DFT results

rVV10 predicts that Sn2S2SeTe [P3m1] has a ΔHf of -0.29 eV/atom.
OFR2 gives La3RuZn2 [P4/mmm, no. 123] (-2.4% isotropic strain within the (001) plane) a N(E) within ~0.2 eV of EF of 0.974 states/eV per atom, an energy difference ΔE with respect to the unstrained lattice of 7.135 meV/atom and an avg. in-plane stress (+ = tension) of -1.631 GPa.